Task: estimate the DFT-HSE06 result for matlockite-type GdOCl (under uniaxial strain of -1.5% in the [001] direction).
Answer: magnetic moment 2.33 μB/atom

Task: estimate the DFT-PBEsol result for orthorhombic Sc3Hf2TaCo6 (Cmmm).
Answer: magnetic moment 0.26 μB/atom

Task: estimate the BEEF-vdW result for CaFe5 (P6/mmm).
Answer: magnetic moment 1.91 μB/atom

Task: estimate the DFT-r2SCAN result for cubic FeTi2S4 (Fd-3m) (at p = 2 GPa).
Answer: magnetic moment 0.09 μB/atom

Task: estimate the DFT-r2SCAN result for tetragonal CoPt4 (I4/mmm) (in the ferromagnetic phase).
Answer: magnetic moment 0.69 μB/atom

Task: estimate the WC result for Sc2FeCo3 (R-3m) (+0.8% biaxial strain in the (0001) plane).
Answer: magnetic moment 0.58 μB/atom

Q: What does DFT-r2SCAN give for tetragonal Mg2CuFeO3Se (P4/nmm)?
A: The magnetic moment is 0.55 μB/atom.

Task: estimate the rVV10 result for VMo3S7Se (P3m1) (on the lattice of TaMo3S7Se).
Answer: magnetic moment 0.07 μB/atom

Task: estimate the rev-vdW-DF2 result for trigonal VSn2Pt2S10 (P-3m1).
Answer: magnetic moment 0.07 μB/atom

Q: What does DFT-PBEsol give for FeRh3Ni3 (I4mm)?
A: The magnetic moment is 0.60 μB/atom.

Q: What does DFT-r2SCAN give for hexagonal YCoGe (P6_3/mmc) (constrained to the UCoGe lattice)?
A: The magnetic moment is 0.21 μB/atom.

Q: What does DFT-PBEsol give for tetragonal Ti3Fe4 (I4/mmm) (constrained to the Mn3Fe4 lattice)?
A: The magnetic moment is 0.64 μB/atom.

Task: estimate the DFT-PBEsol result for GdNiPb2 (P4/nmm).
Answer: magnetic moment 1.78 μB/atom

Task: estimate the DFT-HSE06 result for tetragonal Zr2MnIr2RuAl2 (P-4m2).
Answer: magnetic moment 0.62 μB/atom

Task: estimate the DFT-PBEsol result for cubic CrAu3 (Pm-3m) (up-up-down spin configuration).
Answer: magnetic moment 0.36 μB/atom

Task: estimate the SCAN result for tetragonal W3CoNi4 (P4/mmm) (constrained to the Fe3CoNi4 lattice).
Answer: magnetic moment 0.31 μB/atom